Simulation summary

r2SCAN+U gives KBiFe₂O₅ (P3) (remark: the magnetic order is undecided) a total magnetic moment per atom of 0.00 Bohr magnetons per atom. DFT-r2SCAN gives Ta₃Re₃BeSi₂ (P6̄2m) a total magnetic moment per atom of 0.00 Bohr magnetons per atom. DFT-r2SCAN predicts that CaLuRh₂In₂ (P2₁/m) has a total magnetic moment per atom of 0.00 Bohr magnetons per atom. DFT-r2SCAN gives NaYbW₂O₈ (I4̄) (remark: the magnetic order is undecided) a total magnetic moment per atom of 0.08 Bohr magnetons per atom. HSEsol gives Y4Te3S4 (C2/m) a total magnetic moment per atom of 0.00 Bohr magnetons per atom. DFT-PBE gives Er3O4I (Cmcm) (remark: 4f moments left out) a total magnetic moment per atom of 0.00 Bohr magnetons per atom. r2SCAN+U gives K₂CoMnF₆ (Fm3̄m) a total magnetic moment per atom of 0.20 Bohr magnetons per atom. DFT-PBE gives Sr2Bi2O2Se3 (C2/m) a total magnetic moment per atom of 0.00 Bohr magnetons per atom. r2SCAN+rVV10 predicts that tin niobate (C2/c) has a total magnetic moment per atom of 0.00 Bohr magnetons per atom. DFT-HSE06 gives LiVN₂ (P4/nmm) a total magnetic moment per atom of 0.00 Bohr magnetons per atom. DFT-PBE predicts that LiHoS₂ (R3̄m) (remark: 4f moments left out) has a total magnetic moment per atom of 0.00 Bohr magnetons per atom. DFT-r2SCAN predicts that MgAu₄Sn₅ (Pmc2₁) has a total magnetic moment per atom of 0.00 Bohr magnetons per atom.